Simulation summary

Compound; Space group; Theory; Result
La4N2Se2S; C2/m; DFT (r2SCAN); volume per atom 24.7 Å^3/atom
hexagonal Ca3PtIn3Si2; P-62m, No. 189; DFT (r2SCAN); "C11 122 GPa; C12 31.8 GPa; C13 50.7 GPa; C33 113 GPa; C44 58.1 GPa"
orthorhombic Sm2CuAs3O; Pnma, No. 62; DFT (r2SCAN); g(EF) 0.11 per eV per atom
monoclinic Ga3Am(BO3)4; C2, No. 5; DFT (r2SCAN); E_form -2.51 eV/atom
tetragonal CsYS4; P4/nbm, No. 125; r²SCAN+rVV10; "hull distance 2 meV atom⁻¹; cohesive energy 4.38 eV/atom; calculated density 3.84 g cm⁻³"
hexagonal MgZn3Al3; P6_3/m, No. 176; DFT (r2SCAN); volume per atom 16.1 Å^3/atom
orthorhombic Ac2PtO4; Cmce, No. 64; DFT (r2SCAN); E(VB) − E(VB−1) 0.00 eV
monoclinic C12H10O2S2; P2_1/c, No. 14; r²SCAN+rVV10; "effective mass of electrons along the crystallographic b axis 0.88 m_0; electron effective mass along c 2.2 m_0; electron effective mass perpendicular to the bc plane 48 m_0"